Calculated properties

Ti₂Pd₂InGa [P6̄m2, hexagonal] by SCAN => average DOS within approximately ±0.2 eV of the Fermi level 0.631 states/eV per atom
Ca₂CuSi [Amm2, orthorhombic] by rev-vdW-DF2 => average DOS within approximately ±0.2 eV of the Fermi level 0.546 states/eV per atom, mean Fermi velocity ⟨vF⟩ 3.830 10⁵ m/s
CaLuS2 [P4/mmm] by HSE06 => average DOS within approximately ±0.2 eV of the Fermi level 0.210 states/eV per atom, mean Fermi velocity ⟨vF⟩ 10.65 10⁵ m/s
LaZrCo2Si2 [P-3m1], -2% biaxial strain in the (0001) plane by r2SCAN => average DOS within approximately ±0.2 eV of the Fermi level 0.795 states/eV per atom, E_strained − E_unstrained 9.973 meV per atom, average of the two in-plane principal stresses (tension taken as positive) -4.113 GPa
Y2Fe2CSi2 [C2/m], at 6 GPa by mBEEF => average DOS within approximately ±0.2 eV of the Fermi level 0.421 states/eV per atom
NbSi₂C₃ [Imm2, orthorhombic] by HSE06 => average DOS within approximately ±0.2 eV of the Fermi level 0.286 states/eV per atom, G_Hill 92.60 GPa, Young's modulus (Voigt–Reuss–Hill average) 243.1 GPa, Poisson's ratio (Voigt–Reuss–Hill average) 0.313, longitudinal sound velocity vl (polycrystalline) 8.716 km/s, aggregate shear-wave velocity VS 4.549 km/s
Ba2TaO4 [I4/mmm], at 6 GPa by r2SCAN => average DOS within approximately ±0.2 eV of the Fermi level 0.284 states/eV per atom
TiIrAuCu [Pmmm] by SOGGA11 => average DOS within approximately ±0.2 eV of the Fermi level 0.995 states/eV per atom, mean Fermi velocity ⟨vF⟩ 2.391 10⁵ m/s
TaPdGeSi [Pmn21] by PBEsol => average DOS within approximately ±0.2 eV of the Fermi level 0.525 states/eV per atom, G_Hill 49.20 GPa, Young's modulus (Voigt–Reuss–Hill average) 134.1 GPa, Poisson's ratio (Voigt–Reuss–Hill average) 0.362, longitudinal sound velocity vl (polycrystalline) 4.722 km/s, aggregate shear-wave velocity VS 2.193 km/s
Cr₂In [I4/mmm, tetragonal] by HSE06 => average DOS within approximately ±0.2 eV of the Fermi level 0.461 states/eV per atom, mean Fermi velocity ⟨vF⟩ 5.294 10⁵ m/s, G_Hill 111.9 GPa, Young's modulus (Voigt–Reuss–Hill average) 277.6 GPa, elastic tensor component C11 349.7 GPa, elastic tensor component C12 100.8 GPa
NbPt [Pmma, orthorhombic], +3.6% shear strain between [010] and [001] by HSE06 => average DOS within approximately ±0.2 eV of the Fermi level 0.634 states/eV per atom, mean Fermi velocity ⟨vF⟩ 4.863 10⁵ m/s, E_strained − E_unstrained 4.338 meV per atom, stress in shear 2.288 GPa
NbZrS₂Te₂ [Cm, monoclinic] by rVV10 => average DOS within approximately ±0.2 eV of the Fermi level 0.533 states/eV per atom, G_Hill 20.31 GPa, Young's modulus (Voigt–Reuss–Hill average) 50.96 GPa, Poisson's ratio (Voigt–Reuss–Hill average) 0.254
TaNi2Sn [Fm-3m] by PBEsol => average DOS within approximately ±0.2 eV of the Fermi level 0.474 states/eV per atom, mean Fermi velocity ⟨vF⟩ 4.636 10⁵ m/s, G_Hill 48.36 GPa, Young's modulus (Voigt–Reuss–Hill average) 134.3 GPa, elastic tensor component C11 227.0 GPa, elastic tensor component C12 188.2 GPa
ZnZr₂Sn [I4/mmm, tetragonal], on the lattice of MgZr2Sn by LDA => average DOS within approximately ±0.2 eV of the Fermi level 0.615 states/eV per atom, mean Fermi velocity ⟨vF⟩ 4.607 10⁵ m/s
GaAlBi₂ [R3m, rhombohedral] by r2SCAN => average DOS within approximately ±0.2 eV of the Fermi level 0.025 states/eV per atom
Ru₂RhCo [P2/m, monoclinic] by HSE06 (remark: doubtful: the average over energy may be far from the value at the Fermi level itself, and can even change the other way) => average DOS within approximately ±0.2 eV of the Fermi level 0.762 states/eV per atom
LaHgSbO [P4/nmm, tetragonal] by PBEsol => average DOS within approximately ±0.2 eV of the Fermi level 0.066 states/eV per atom, elastic tensor component C11 118.3 GPa, elastic tensor component C12 52.91 GPa, elastic tensor component C13 43.02 GPa, elastic tensor component C33 65.84 GPa, elastic tensor component C44 -4.25 GPa
SrRuPb₂O₆ [R3̄, rhombohedral] by HSE06 => average DOS within approximately ±0.2 eV of the Fermi level 0.181 states/eV per atom, electron spin polarization in an energy window around EF 99.97 %, maximum spin magnetic moment on a single atom 1.563 μB
TiAgAl₂ [P4mm, tetragonal] by LAK => average DOS within approximately ±0.2 eV of the Fermi level 0.485 states/eV per atom, mean Fermi velocity ⟨vF⟩ 4.254 10⁵ m/s
Zn₃Sc₂Os [P4/mmm, tetragonal] by r2SCAN (remark: doubtful) => average DOS within approximately ±0.2 eV of the Fermi level 0.330 states/eV per atom
BaAgAl₂Si [Imm2, orthorhombic] by HSEsol+SOC => average DOS within approximately ±0.2 eV of the Fermi level 0.210 states/eV per atom
Sc₂AuIn [P4/mmm, tetragonal], at 1 GPa by HSE06 => average DOS within approximately ±0.2 eV of the Fermi level 0.391 states/eV per atom
Mo₄Se₃ [R3̄m, rhombohedral] by EV93 => average DOS within approximately ±0.2 eV of the Fermi level 0.547 states/eV per atom
V2NiPd5 [I4/mmm] by r2SCAN (remark: doubtful) => average DOS within approximately ±0.2 eV of the Fermi level 0.916 states/eV per atom, electron spin polarization in an energy window around EF 81.15 %, maximum spin magnetic moment on a single atom 1.788 μB